First-principles data

Formula & Space group & Case & Method & Remark & Result \\
\hline
amorphous Ga-Zn-O with Ga:Zn = 1:1 & - & Zn atom (bonded to 4 O at 1.91 to 2.22 Å), quenched structure 8, no defects & HSE06 on r2SCAN geometries & such values missed their lab check; a learned potential made the glass & ⁶⁷Zn quadrupolar coupling constant C_Q 26.4 MHz \\
GaAs:Zr (F-43m, [Zr] = 1.4×10²¹ cm⁻³, 6.25% of the Ga sublattice) & - & regularly spaced neutral dopants, constrained to the pristine r2SCAN cell, no SO coupling & HSE06 on r2SCAN geometries & not checked against measurements & mag. moment/dopant 1 Bohr magnetons; spin magnetic moment at the Zr site 0.51 Bohr magnetons; magnetic moment on the nearest neighbors of Zr -0.05 Bohr magnetons \\
clean α-Al$_2$O$_3$(0001) surface & - & I atom (bonded to Ti, and to Al of the surface; I-Ti 2.88 Å, I-surface Al 2.61 Å) of intact adsorbed TiI4, at a coverage of 0.73/nm² & r2SCAN+rVV10 & partly dissociated, with a bond stretched by over 18%; at best metastable, as a reacted form is lower & Δz above the uppermost heavy atom of the adsorbate-free surface 2.9 angstrom \\
an extra Ni atom in amorphous Zn2SiO4 & - & Fermi level at mid-gap & r2SCAN+rVV10 on r2SCAN geometries & not checked against measurements; a learned potential made the glass & most stable charge state 2 e \\
gallium(III) nitride (GaN) & - & P dopant on a N site paired with a Ca dopant on a Ga site, charge 0, spin 1/2, about C3v symmetry, nucleus: Ga with 4 N at 1.96 to 1.97 Å, 3.06 Å from the atom with the most spin & HSE & the isotropic part lacks core polarization & gallium-69 hyperfine parameter along the principal axis of weakest coupling -10.4 MHz; middle principal value of A(⁶⁹Ga) by magnitude -11.3 MHz; principal value of A(⁶⁹Ga) with the greatest magnitude -11.3 MHz \\
short-circuited Ru(0001)/Pca2_1-HfO$_2$(111)/Ru(0001) heterostructure & - & 6 cation planes thick, hcp Ru strained to fit the film, abrupt single-domain model, polarization counted from cubic fluorite, with 1/2 O removed and 1/2 N added for each outermost cation at its top interface, polarized away from the top interface & LDA on r2SCAN+rVV10 geometries & the same calculation in HSE06 missed its lab check & electron barrier height for polarization directed away from the interface 1.69 eV; electron barrier Φ$_e$ at the interface with positive bound polarization charge 1.95 eV; hole Schottky barrier height with polarization pointing away from the interface 2.60 eV; depth of the valence-band maximum below the electrode Fermi level (P toward the interface) 2.34 eV \\
perovskite BaTiO3 with 4 Ca for Ba and 4 Hf for Ti in 8 formula units & - & one quasi-random cell, stress-free, space group P1 & r2SCAN+rVV10 & not checked against measurements & Ca effective coordination number 7.6; greatest distance of any Ca atom from its ideal site 0.57 angstrom; mean titanium–ligand distance 1.939 angstrom; shortest bond distance involving titanium 1.795 angstrom; Ti effective coordination number 5.1; greatest distance of any Ti atom from its ideal site 0.26 angstrom \\
AlClF* on Al/Ru-terminated RuAl(110) & - & - & optB88-vdW//rev-vdW-DF2 & the same calculation in rev-vdW-DF2 missed its lab check & formation energy ΔE$_f$ with respect to solid aluminum and gaseous HCl, HF and H$_2$ -4.28 eV \\
clean Si(001)-2×1, strained by +1.5% in its plane & - & reaction Ge2H6(g) → GeH3* + GeH3* (dissociative adsorption; the two halves go to facing atoms of two dimer rows) at whichever two nearby dimer atoms give the lowest path (bare Si and bare Si), 2.44 nm² cell & HSE06-D3(BJ)//r2SCAN+rVV10 & not checked against measurements & binding energy before reaction (negative if bound) -0.90 eV \\
galena (lead(II) sulfide) & - & Nb dopant on a Pb site & HSE & this charge state isn't settled & nearest-neighbor Nb-S distance (charge state +3) 2.46 angstrom; distance of the Nb atom from the lattice site, charge +3 0.00 angstrom; nearest-neighbor Nb-S distance (charge state +2) 2.52 angstrom; distance of the Nb atom from the lattice site, charge +2 0.00 angstrom \\
TiN(001)/a-HfO$_2$/TiN(001) stack & - & O atom (bonded to 3 Hf at 1.99 to 2.19 Å; 2.2 Å from the defect's centre; 3.6 Å into the amorphous HfO2 from the electrode's outer plane) at interstitial F (1.7 Å into the amorphous HfO2 from the electrode's outer plane) in a stack & LAK ΔSCF on r2SCAN geometries & atoms' shifts narrowly missed their lab check; one small model of the interface; the stack has a lower, rebuilt form; includes a wider rearrangement of the stack; atoms move off their sites & O 1s BE shift vs. the same atom without the defect -0.18 eV \\
α-quartz silicon dioxide & - & Sn dopant on a Si site paired with a F dopant on an O site, minimum-energy configuration at every charge state & HSE & the supercell may bias an open shell's anisotropy; not checked against measurements & algebraically smallest eigenvalue of P$_{ij}$, the elastic dipole tensor, in the 0 charge state (positive if the crystal expands) 3.7 eV; intermediate eigenvalue of the elastic dipole tensor in charge state 0 (positive for lattice expansion) 7.2 eV; elastic dipole tensor, max. principal value (q = 0, > 0 for expansion) 9.2 eV \\
zirconium diboride (ZrB$_2$) & P6/mmm, No. 191 & Mg diffusing by the vacancy mechanism, substitutional on the Zr site, paired with V_Zr & PBEsol on r2SCAN geometries & not checked against measurements; activation energies built on it missed their lab check & barrier to migration parallel to the (001) plane 5.37 eV; upper limit on the migration energy for diffusion in all three dimensions 8.49 eV; peak energy of the highest impurity–vacancy exchange step, measured from the most strongly bound impurity–vacancy pair 2.25 eV \\
clean (111) surface of palladium & - & Si atom (in C6H18N3Si; bonded to 3 N, and to 2 Pd of the surface) of reacted SiH(NMe2)3 (split into C6H18N3Si (on Pd) and H (on Pd)), at a coverage of 0.95/nm² & r2SCAN on r2SCAN+rVV10 geometries & other products may be lower & ground-state Bader charge of Si 2.57 e; Bader charge of Si with the core hole (hole charge included) 2.03 e; Bader electrons gained by the adsorbate upon core-hole creation (overestimates the charge transfer) 1.18 \\
near-interface C_Si defect in SiO$_2$/4H-SiC(1$\bar{1}$00) & - & d = 0.3 Å into 4H-SiC (interface 2), bonds to 3 C + 1 O & HSE & one site in one model; includes a wider rearrangement of the stack; this method missed its lab check & +2/0 CTL referenced to the 4H-SiC VBM 0.57 eV; (+2/0) level below E$_C$ of 4H-SiC 2.57 eV; Fermi level above the amorphous SiO$_2$ VBM at which charge states +2 and 0 have equal formation energy 3.06 eV; E$_c$ − E(+2/0), amorphous SiO$_2$ 4.41 eV \\
slab model of the tetragonal Hf$_{0.5}$Zr$_{0.5}$O$_2$ (001) surface (P42/nmc, free-standing, 6 cation layers) & - & indexing cell: 3.6 × 3.6 × 5.2 Å, cation order: alternating Hf/Zr planes, biaxial strain: +1.5%, adsorbates: none & one-shot HSE06 on r2SCAN+rVV10 orbitals and geometries & not checked against measurements; it may have no barrier to the lower form; only metastable & γ$_{surf}$ (mean of both faces, relative to the equally strained crystal) 1.18 J m-2; energy difference ΔE relative to the undeformed monoclinic (P21/c) bulk crystal 481.0 meV per cation \\
amorphous Ga-Zn-O with Ga:Zn = 2:1 & - & Zn atom (bonded to 4 O; 2.46 Å from the defect) at interstitial H (charge +1; as a hydroxyl; nearest metals Ga at 2.4 Å, Zn at 2.5 Å, Ga at 2.5 Å, Ga at 2.6 Å and Zn at 3.3 Å) & r²SCAN & such values missed their lab check; a learned potential made the glass & ⁶⁷Zn quadrupolar coupling constant C_Q 8.4 MHz; EFG asymmetry parameter η 0.61 \\
amorphous In-Ga oxide (In:Ga = 1:5) & - & O atom (bonded to 4 Ga; to 3 Ga without the defect; 3.78 Å from the defect) at an O vacancy (charge +2; the missing O was bonded to 3 Ga; nearest metals Ga at 2.0 Å, Ga at 2.0 Å, Ga at 2.3 Å, Ga at 2.8 Å and Ga at 3.0 Å) & r²SCAN & such values missed their lab check; a learned potential made the glass & ¹⁷O NMR quadrupolar coupling parameter C_Q 4.21 MHz; EFG asymmetry parameter η 0.58 \\
YAG (yttrium aluminum garnet) & - & Cl in an interstitial position & r²SCAN & the spin is unsure; a lower state may be missing & number of unpaired electrons in the +3 charge state 0.0 \\
monoclinic HfO2 & P21/c & Ca on Hf's site next to N on O's site, in its lowest form at each charge & DD-r2SCAN & the supercell may bias an open shell's anisotropy; not checked against measurements & algebraically smallest eigenvalue of P$_{ij}$, the elastic dipole tensor, in the 0 charge state (positive if the crystal expands) 1.2 eV; intermediate eigenvalue of the elastic dipole tensor in charge state 0 (positive for lattice expansion) 11.7 eV; elastic dipole tensor, max. principal value (q = 0, > 0 for expansion) 20.0 eV \\
tetragonal (P42/nmc) HfO2 with Ho on 12.5% of the cation sites and compensating vacancies on 3.12% of the O sites & - & stress-free, one quasi-random Hf28Ho4O62 cell & DFT-LDA & the same calculation in r2SCAN+rVV10 missed its lab check; the tetragonal cell is distorted, and is tetragonal only on average & relative energy with respect to the ferroelectric Pca2_1 phase -20.1 meV per formula unit \\
elementary step CH$_3$OH(ad) → CH$_2$OH(ad) + H(ad) on acac-modified Mo(321) (ligand density 1.8 nm⁻²) & - & 1.67 nm² cell, acac: acetylacetonate & r2SCAN+rVV10//rev-vdW-DF2 & not checked against measurements; the layer has a lower arrangement that the search missed & Δ$_r$E for separately adsorbed species -0.84 eV \\
hydroxylated monoclinic ZrO$_2$($\bar{1}$11) surface bearing 4.5 bridging OH per nm² & - & reaction O-Zr(OtBu)3* + H2O → O-Zr(OH)(OtBu)2* + tBuOH (co-reactant's ligand exchange; following O-H* + Zr(OtBu)4 → O-Zr(OtBu)3* + tBuOH; the grafted Zr is bonded to two O of the surface), lateral cell size 1.33 nm² & transition-state theory on RPBE//r2SCAN+rVV10 & r2SCAN+rVV10 missed its lab check on barriers; a higher saddle may lie on the way; the barrier may be largely the molecule's release from another site & lg(r/s⁻¹) per vacant site for reaction from the gas phase at 200 °C and 1 Torr -1.5; lg(r/s⁻¹) per vacant site for reaction from the gas phase at 300 °C and 1 Torr -1.0; lg(r/s⁻¹) per vacant site for reaction from the gas phase at 400 °C and 1 Torr -0.5; log_10 k(100 °C) for barrier crossing by the adsorbed reactant (k in s⁻¹) 3.4; log_10 k(200 °C) for barrier crossing by the adsorbed reactant (k in s⁻¹) 5.4; log_10 k(300 °C) for barrier crossing by the adsorbed reactant (k in s⁻¹) 6.7 \\
InP:Y (F-43m, N_Y = 6.1×10²⁰ cm⁻³, 3.12% of In sites) & - & neutral dopant in a periodic supercell, lattice parameters fixed at undoped r2SCAN+rVV10 values, -43m site symmetry & r²SCAN & not checked against measurements & average bond length around Y 2.671 angstrom; Y offset from the regular lattice position 0.00 angstrom; average nearest-neighbor distance of the replaced atom in the undoped crystal 2.549 angstrom \\
S on Si's site near the interface of SiO2 on Si(001) (model 3) & - & in the silicon, 3.7 Å away from interface 1 & TASK & one site in one model; one charge is only metastable; the same calculation in HSE06 missed its lab check & (+2/+1) charge transition level above the Si VBM -0.39 eV \\
o-Hf$_{0.5}$Zr$_{0.5}$O$_2$(100) on a-SiO$_2$ & - & Zr atom (bonded to 7 O at 1.99 to 2.70 Å; 6.2 Å from the defect's centre; 1.3 Å into the orthorhombic Hf0.5Zr0.5O2 from the interface) at interstitial H (charge +1; 2.1 Å into the amorphous SiO2 from the interface) in a stack & PBEsol ΔSCF on HSE06 geometries & atoms' shifts narrowly missed their lab check; one small model of the interface; the alloy is an ordered stand-in & Zr 3d BE shift vs. the same atom without the defect 0.24 eV; Zr 3d chemical shift due to initial-state effects, relative to the same atom in the defect-free system 0.23 eV; final-state contribution to the Zr 3d core-level shift relative to the same atom without the defect 0.01 eV \\
wurtzite ZnS with Cd on 33.3% of the cation sites & - & stress-free, one quasi-random Zn32Cd16S48 cell, uniform polarization reversal through the layered hexagonal structure & HSE06 on r2SCAN+rVV10 geometries & - & calculated E$_g$ (at the transition state) 2.53 eV \\
polar o-Hf$_{0.5}$Zr$_{0.5}$O$_2$ with 12.5% of the cations replaced by Sc and 3.12% of the O sites left vacant as compensation & - & (001) film under -2% biaxial strain, one quasirandom Hf$_{14}$Zr$_{14}$Sc$_4$O$_{62}$ supercell, lowest of the unconstrained polarization-reversal paths found, 32 f.u. reversed & HSE06 on r2SCAN+rVV10 geometries & not checked against measurements; the polar phase is strongly distorted & activation barrier for ferroelectric switching 18.4 meV per formula unit \\
La$_2$O$_3$(0001) (hexagonal, hydroxylated, 10.0 OH/nm²) & - & surface O atom (bonded to H and 2 La, and to Zr of the adsorbate; donating an H bond to O; 0.1 Å above the adsorbate-free surface's top heavy atom) beside the adsorbed product of the step O-H* + Zr(NEtMe)4 → O-Zr(NEtMe)3* + HNEtMe, at a coverage of 0.83/nm² & r2SCAN+rVV10 & one of several forms of this termination; the surface is metastable, as it has a lower form; the product may have lower forms & oxygen–hydrogen bond length 0.96 angstrom; smallest bonded O–La distance 2.53 angstrom; length of the longest oxygen–lanthanum bond 2.68 angstrom; oxygen–zirconium bond distance to the adsorbate 2.22 angstrom; H···O hydrogen-bond length (as donor) 2.21 angstrom \\
gallium(III) arsenide (GaAs) & - & Ta dopant on a Ga site, charge 0, spin 1, about Td symmetry, nucleus: Ga with 4 As at 2.45 to 2.46 Å, 4.04 Å from the atom with the most spin, mean of 12 alike & r2SCAN on HSE06 geometries & the isotropic part lacks core polarization; in a test radical the isotropic part was over 25% off the all-electron value & A$_{iso}$(⁶⁹Ga) 83.5 MHz; Ga-69 dipolar hyperfine constant A$_{dip}$ (A∥ = A$_{iso}$ + 2A_dip) 2.63 MHz \\
a Si dangling bond (backed by one Ge, one O and one Si) near the interface of HfO2/SiO2 on Si0.75Ge0.25(001) strained to Si & - & 0.6 Å into the Si0.75Ge0.25 from interface 1, the upper (001) face of Si0.75Ge0.25 against SiO2, total charge 0, reaction: Si-F → bare Si + F in a nearby bond & RPBE & one path at one site in one model; the bonds that change differ from those named; a higher saddle may be missing; more than one step, with one saddle converged; not checked against measurements & forward barrier height 2.87 eV; reverse energy barrier 0.65 eV \\
cyclo[CCCCHCHCH](ads) → CCHCHCHCC(ads) on Rh(100) & - & - & optB88-vdW//rev-vdW-DF2 & the same calculation in rev-vdW-DF2 missed its lab check & activation energy from the adsorbed reactant 0.81 eV \\